With r2SCAN, we obtain for the Ta_Ca defect in SrCaRh2Ge2 [P4mm] (site fraction 1/4) a D(E) averaged from about 0.4 eV below to about 0.4 eV above E_F of 0.505 states/eV per atom. With r²SCAN+rVV10, we obtain for Sc2CoRuC4 [P-4m2] a D(E) averaged from about 0.4 eV below to about 0.4 eV above E_F of 0.486 states/eV per atom and an excess enthalpy over a mechanical mixture of P4/nmm ScRuC2 and P4/nmm ScCoC2 of -8.843 meV/atom. Calculations on the Ag_Au defect in fcc Au (dopant: Ag, 3.7%) with SCAN+rVV10 yield a D(E) averaged from about 0.4 eV below to about 0.4 eV above E_F of 0.271 states/eV per atom. Calculations on Sc3AgIn2 [P-3m1] with r²SCAN+SOC yield a D(E) averaged from about 0.4 eV below to about 0.4 eV above E_F of 0.737 states/eV per atom. With r2SCAN, we obtain for a neutral C interstitial in Au3In [Pm-3m] (32-atom cell) a D(E) averaged from about 0.4 eV below to about 0.4 eV above E_F of 0.323 states/eV per atom. Calculations on the neutral Va_Ti defect (site 2 of 2) in NbTi2Mo2S10 [Cm] (supercell size: 30 atoms) with HSE06+D3(BJ) (remark: doubtful: the cell, or its vacuum, may be too small for this result) yield a D(E) averaged from about 0.4 eV below to about 0.4 eV above E_F of 0.226 states/eV per atom. Calculations on the Si_Ge defect (12-fold site) in LaGe3 [R-3m] (dopant: Si, 11.1%) with TASK yield a D(E) averaged from about 0.4 eV below to about 0.4 eV above E_F of 0.360 states/eV per atom. Calculations on the Cl_O defect (site 1 of 2) in Ba2SrFeO6 [I4/m] (site fraction 1/24) with r2SCAN yield a D(E) averaged from about 0.4 eV below to about 0.4 eV above E_F of 0.303 states/eV per atom, a spin polarization around the Fermi energy of -84.00 %, a cell spin magnetic moment of 15 Bohr magnetons and a highest spin moment of any atom of 2.458 Bohr magnetons. With PBEsol, we obtain for the Bi_Po defect in La4PoTe3 [Pm-3m] (site fraction 1/4) a D(E) averaged from about 0.4 eV below to about 0.4 eV above E_F of 0.689 states/eV per atom. Calculations on Mg2YAg [Cmcm] with r2SCAN yield a D(E) averaged from about 0.4 eV below to about 0.4 eV above E_F of 0.588 states/eV per atom. With PBEsol, we obtain for TaPd6Zn [P4/mmm] a D(E) averaged from about 0.4 eV below to about 0.4 eV above E_F of 0.488 states/eV per atom. With optB88-vdW, we obtain for the neutral Mg_Pt defect in MgPtAl5 [P4/mmm] (supercell size: 28 atoms) a D(E) averaged from about 0.4 eV below to about 0.4 eV above E_F of 0.350 states/eV per atom. With r²SCAN+SOC, we obtain for the neutral Va_Pt defect in Ba4PtPdBr2 [P2/m] (supercell size: 32 atoms) a D(E) averaged from about 0.4 eV below to about 0.4 eV above E_F of 0.554 states/eV per atom. Calculations on the Mn_Ni defect (next to 6 Te) in Ni2SbTe3 [P-3m1] (site fraction 1/12) with LDA yield a D(E) averaged from about 0.4 eV below to about 0.4 eV above E_F of 0.527 states/eV per atom, a spin polarization around the Fermi energy of 2.20 %, a cell spin magnetic moment of 3.773 Bohr magnetons and a highest spin moment of any atom of 4.004 Bohr magnetons. Calculations on a neutral Ca-on-Ba antisite in BaCaCuBiO5 [P4mm] (36-atom cell) with PBEsol yield a D(E) averaged from about 0.4 eV below to about 0.4 eV above E_F of 0.248 states/eV per atom, a cell spin magnetic moment of 0.000 Bohr magnetons and a highest spin moment of any atom of 0.000 Bohr magnetons. Calculations on CdCoO2 [P4/mmm] with r2SCAN yield a D(E) averaged from about 0.4 eV below to about 0.4 eV above E_F of 0.333 states/eV per atom, a spin polarization around the Fermi energy of -79.97 %, a shear modulus (VRH average) of 61.31 GPa, a VRH-averaged elastic modulus E of 163.5 GPa, a highest spin moment of any atom of 2.686 Bohr magnetons and an excess enthalpy over a mechanical mixture of Fm-3m CdO and Fm-3m CoO of 128.2 meV/atom. With AM05, we obtain for the neutral Hf_Ir defect in HfZrMoIr [F-43m] (supercell size: 32 atoms) a D(E) averaged from about 0.4 eV below to about 0.4 eV above E_F of 0.686 states/eV per atom. Calculations on the C_B defect in CrB-type MnB (dopant: C, 12.5%) with HSE06 yield a D(E) averaged from about 0.4 eV below to about 0.4 eV above E_F of 0.261 states/eV per atom, a spin polarization around the Fermi energy of -23.75 %, a cell spin magnetic moment of 24.27 Bohr magnetons and a highest spin moment of any atom of 3.318 Bohr magnetons. Calculations on Zn substituting for In (site 1 of 2) in Pd12In3Sn [P4/mmm] (1 in 6) with PBEsol yield a D(E) averaged from about 0.4 eV below to about 0.4 eV above E_F of 0.741 states/eV per atom. With rVV10, we obtain for the neutral Va_Se defect (site 8 of 8) in Hf2ZrTiSe8 [P1] (supercell size: 24 atoms) (remark: doubtful: it relaxed to a cell whose proportions differ from the given one's by over 8%) a D(E) averaged from about 0.4 eV below to about 0.4 eV above E_F of 0.526 states/eV per atom. Calculations on the neutral Sb_Pd defect in PdCu4Sb [F-43m] (supercell size: 24 atoms) with HSE06 yield a D(E) averaged from about 0.4 eV below to about 0.4 eV above E_F of 0.213 states/eV per atom. Calculations on In substituting for Ge (next to 1 Ge, 4 Si, 1 V and 4 W) in VW2Ge3Si3 [I4mm] (1 in 12) with HSE06 yield a D(E) averaged from about 0.4 eV below to about 0.4 eV above E_F of 0.237 states/eV per atom. Calculations on the neutral Sn_Sb defect in AuSnSb [P3m1] (supercell size: 27 atoms) with PBEsol (remark: doubtful) yield a D(E) averaged from about 0.4 eV below to about 0.4 eV above E_F of 0.511 states/eV per atom. Calculations on the neutral Va_W defect in Ti5WRu4 [P4/mmm] (supercell size: 40 atoms) with r2SCAN yield a D(E) averaged from about 0.4 eV below to about 0.4 eV above E_F of 0.454 states/eV per atom. Calculations on Cu2VSe3S [Cm] with MS0 yield a D(E) averaged from about 0.4 eV below to about 0.4 eV above E_F of 0.584 states/eV per atom. With r²SCAN-L, we obtain for Pt2Sn3 [P63/mmc] a D(E) averaged from about 0.4 eV below to about 0.4 eV above E_F of 0.331 states/eV per atom. With HSE06, we obtain for Ge substituting for Bi (6-fold site) in Li4Ba3Bi4 [C2/m] (1 in 12) a D(E) averaged from about 0.4 eV below to about 0.4 eV above E_F of 0.212 states/eV per atom. Calculations on Y6P5As [C2/m] with LDA yield a D(E) averaged from about 0.4 eV below to about 0.4 eV above E_F of 0.127 states/eV per atom. Calculations on the Hf_Sr defect (next to 4 P and 3 Pt) in Sr4Pt3P [Pmm2] (site fraction 1/16) with HSE06 yield a D(E) averaged from about 0.4 eV below to about 0.4 eV above E_F of 0.313 states/eV per atom. Calculations on the Ta_Y defect in YCo2Ga2 [I4/mmm] (site fraction 1/5) with optB88-vdW yield a D(E) averaged from about 0.4 eV below to about 0.4 eV above E_F of 0.718 states/eV per atom. With r2SCAN, we obtain for Ag substituting for Cu in UCuAs2 [P4/nmm] (1 in 8) a D(E) averaged from about 0.4 eV below to about 0.4 eV above E_F of 0.603 states/eV per atom, a spin polarization around the Fermi energy of 76.16 %, a cell spin magnetic moment of 19.67 Bohr magnetons and a highest spin moment of any atom of 2.370 Bohr magnetons. With rev-vdW-DF2, we obtain for the Bi_Nb defect in NbReS4 [P-1] (site fraction 1/6) a D(E) averaged from about 0.4 eV below to about 0.4 eV above E_F of 0.333 states/eV per atom.